formula & case & functional & remark & solute segregation energy with respect to the most stable solute site in bulk Ru (negative for attraction) [eV] \\
\hline
C guest atom in an interstitial hole of the asymmetric 64° (8 -9 1 12)/(3 2 -5 -18) grain boundary of A3 (hcp) Ru & number 1 of 106 candidate sites, most stable first, ranked by a machine-learned force field, solute areal density 0.8 nm⁻² & RPBE & not checked against measurements & -1.41 \\